Computed values

gaseous SF6, name: sulfur hexafluoride by r2SCAN-D4//ωB97X-D3(BJ) (remark: not checked against measurements) => vertical ionization energy 14.18 eV, adiabatic ionization energy (the cation is in loosely held pieces) 13.92 eV, anion vertical detachment energy 3.59 eV
F at the asymmetric 52.2° grain boundary (3 -4 0)/(2 -11 10) (Σ75) in fcc Cu, minimum-energy arrangement found, solute density 8.34 atoms nm⁻² by RPBE (remark: not checked against measurements; the solute changed the boundary's structure) => segregation energy from its most stable site in bulk Cu (negative if bound) (mean per solute atom) -1.39 eV
m-phase HfO2 (P21/c) containing silicon at 3.12% and titanium at 3.12% of all cations, σ = 0, single SQS configuration, Hf30SiTiO64 by r2SCAN+rVV10 => mean Born effective charge of Si 4.33 e, mean Born effective charge of Hf 5.13 e, mean Born effective charge of Ti 5.06 e, mean Born effective charge of O -2.55 e
β-silicon nitride, Sb at the Si position (SbSi), charge state -1, off-site Sb (interstitial–vacancy-like), free-carrier scattering neglected, defect concentration 1×10²⁰ cm⁻³, directionally averaged by PBEsol (partly with r2SCAN force constants) + T-matrix and Boltzmann transport (remark: the same calculation in r2SCAN missed its lab check on dopants that give free carriers; the defect's scattering is probably a little low; this method makes the pure crystal's conductivity far too high) => lattice thermal conductivity at 200 K 69.7 W/(m K), lattice thermal conductivity at 400 K 45.1 W/(m K), lattice thermal conductivity at 600 K 34.3 W/(m K)
AlMe3 adsorbed on α-cristobalite SiO2(101) with 4.9 Si-H per nm², 0.61 intact molecules per nm² by RPA@PBEsol//r2SCAN+rVV10 (remark: not checked against measurements; counts from the monomer, though the vapour can be largely dimers) => adsorption energy (negative if bound) -0.39 eV
α-Al2O3 in R-3c, C on Al's site next to a vacancy of Al, charge -1, spin 1/2, about C1 symmetry, nucleus: O with 3 Al at 1.77 to 1.86 Å, 3.14 Å from the atom with the most spin by r2SCAN on HSE06 geometries (remark: in a test radical the isotropic part was over 25% off the all-electron value) => isotropic ¹⁷O hyperfine coupling a -8.00 MHz, axial ¹⁷O hyperfine coupling b (A∥ = a + 2b) -8.09 MHz
dissociative attachment of a free electron to an isolated LaH molecule producing La and H⁻ by PBE0-D3(BJ)//ωB97X-D3(BJ) (remark: not checked against measurements; includes a large, rough spin-orbit shift; an atom's spin-orbit lowering may be too small) => thermochemical threshold energy at 0 K 2.02 eV
monoclinic HfO2 in P21/c, Cu on Hf's site, charge -1, spin 1, about C1 symmetry, nucleus: Hf with 7 O at 2.04 to 2.24 Å, 3.08 Å from the atom with the most spin by DD-PBE0 on HSE06 geometries (remark: hardly checked against measurements for such a metal; the ground state is unsure; the isotropic part lacks core polarization) => isotropic ¹⁷⁷Hf hyperfine coupling a -5.43 MHz, axial ¹⁷⁷Hf hyperfine coupling b (A∥ = a + 2b) 0.30 MHz
single H trapped at an O vacancy in amorphous In–Ga–O with an In:Ga cation ratio of 2:1, mean value over the sites by HISS (remark: a learned potential made the glass; not checked against measurements; in r2SCAN it would probably ionise first at some sites) => lowest single-hop barrier (charge +1, H moves among the metals) 1.81 eV, lowest single-hop barrier (charge +1, from H on metal to a hydroxyl) 1.50 eV
hexafluoroacetylacetone (enol) adsorbed on bare RuO2(110), 0.85 intact molecules per nm² by r2SCAN+rVV10 (remark: the slab's magnetism is unchecked; the slab's magnetism is probably much exaggerated; at best metastable, as a reacted form is lower in r2SCAN+rVV10) => net Bader charge on the adsorbate 0.00 e, work function change on adsorption 0.20 eV, magnitude of the adsorbate's Hirshfeld spin moment 0.13 μB
extra indium atom in a bond-switched, ordinary-density glassy SiO2 model, cell average, taking the minimum-energy configuration from each cell by PBEsol on r2SCAN geometries (remark: not checked against measurements; the glass is a bond-switching model; inside a band) => transition level above valence band (+3/+2) -0.43 eV, transition level above valence band (+2/+1) -0.40 eV
the reaction Ru(C2H5)Cl(CO)3* + H* → RuCl(CO)3* + C2H6* on Ru(0001) by r2SCAN+rVV10//rev-vdW-DF2 (remark: this method puts whole depositions too far uphill; a ligand is bound by another atom than usual) => reaction energy (each species adsorbed separately) -0.41 eV
reaction cyclo[C(CHC)CHCHCHCH]* → CHCHCHC(CH)CHC* on Rh(111) precovered with 4.0 CO per nm², in-plane cell area 1.01 nm² by RPBE//rev-vdW-DF2 (remark: not checked against measurements) => reaction energy (each species adsorbed separately) 0.78 eV
InAs (F-43m) with Mg on 3.12% of the In sites (5.6×10²⁰ cm⁻³), periodic array of neutral dopants, at the undoped r2SCAN+rVV10 lattice, no spin-orbit coupling by TASK on r2SCAN geometries (remark: not checked against measurements) => number of free holes per dopant 1
aluminum- and fluorine-doped TiO2 anatase (2 Al in place of titanium and 2 F in place of oxygen in 8 formula units), lowest in energy of the arrangements tried, cell shape and volume relaxed, space group P2221 by r2SCAN+rVV10 (remark: not checked against measurements) => shortest lattice constant 3.734 Å, middle lattice constant 3.734 Å, longest lattice constant 9.524 Å, volume per formula unit 33.20 Å³, largest displacement from an ideal site 0.21 Å
ZrO2 in the monoclinic P21/c phase with cation-site fractions of 6.25% La and 6.25% Gd and a compensating O-site vacancy fraction of 3.12%, σ = 0, single SQS configuration, Zr28La2Gd2O62 by r2SCAN+rVV10 => effective coordination number of O 3.3, mean bond length of O 2.152 Å
few-layer MoSe2 (N = 4) stacked as AbA–BaB–AcA–CaC, sites labeled bottom to top, uppercase for anions and lowercase for cations by DFT-LDA (remark: not checked against measurements) => spacing between the facing atomic planes of layers 1 and 2 (from the bottom) 3.048 Å, spacing between the facing atomic planes of layers 2 and 3 (from the bottom) 3.049 Å, spacing between the facing atomic planes of layers 3 and 4 (from the bottom) 3.047 Å
fluorine–platinum neutral-atom pair in isolation, lowest-energy state found, with respect to the isolated atoms by scalar-relativistic MP2 (remark: not checked against measurements) => interaction energy (0.25 Å apart) 6743.0 eV, interaction energy (0.3 Å apart) 4334.1 eV, interaction energy (0.35 Å apart) 2892.8 eV, interaction energy (0.4 Å apart) 2009.6 eV, interaction energy (0.45 Å apart) 1438.4 eV, interaction energy (0.5 Å apart) 1046.4 eV
Ce:Hf0.5Zr0.5O2 in the antipolar Pbca phase, 6.25 cation% Ce, lattice-matched to the polar phase's (001) plane under -3% biaxial strain, own minimum-energy orientation, cation disorder from a single Hf15Zr15Ce2O64 SQS by GGA-PBEsol (remark: not checked against measurements) => computed band gap (counting any defect levels) 2.32 eV
Mg-Zr co-doped wurtzite AlN with 25% Mg and 25% Zr on the cation sites, σ = 0, single SQS configuration, Al24Mg12Zr12N48 by GGA-PBEsol => longitudinal sound speed along c at open circuit 7.48 km/s
amorphous In-Ga-Zn oxide (In:Ga:Zn = 5:1:6), O atom (neighbours Zn at 1.93 Å (which has 4 O), In at 2.03 Å (6 O), In at 2.25 Å (6 O)), defect-free, quenched sample 4, 1 eV broadening, energy scale calibrated to ZnO's measured peak by LAK with a full core hole on r2SCAN geometries (remark: not checked against measurements; a learned potential made the glass) => peak cross-section of the O K-edge absorption (1st of 2 peaks) 0.90 Mb, peak cross-section of the O K-edge absorption (2nd of 2 peaks) 0.74 Mb
Zn(C2H5)(acac)* → Zn(C2H5)* + acac* on Ni(111), acac: acetylacetonate by optB88-vdW//rev-vdW-DF2 (remark: this method puts whole depositions too far uphill) => reaction energy (each species adsorbed separately) -0.10 eV
outward diffusion of F at the Si-terminated C54-TiSi2(111) surface, axes a < b < c, the most weakly bound atom of an adsorbed layer of 4.4 F atoms/nm² (3 per cell), with the others left on the surface, from its most stable site 2.15 to 4.3 Å deep to that up to 2.15 Å deep by rev-vdW-DF2 + harmonic transition-state theory (remark: not checked against measurements; the clean surface is partly reconstructed; a lower route may have been missed) => log10 of the rate constant in s⁻¹ (200 °C) 9.8, log10 of the rate constant in s⁻¹ (300 °C) 10.3, log10 of the rate constant in s⁻¹ (400 °C) 10.7
short-circuited Ru(0001)/Hf0.5Zr0.5O2(111)/Ru(0001) capacitor with a polar Pca2_1 film, 6 cation planes thick, ordered alloy, hcp Ru strained to fit the film, abrupt single-domain model, polarization counted from cubic fluorite, with 1/2 O removed and 1/2 F added for each outermost cation at its top interface, polarized away from the top interface by r2SCAN+rVV10 (remark: not checked against measurements) => out-of-plane electric field in the film (negative if it opposes the polarization) 3.0 MV/cm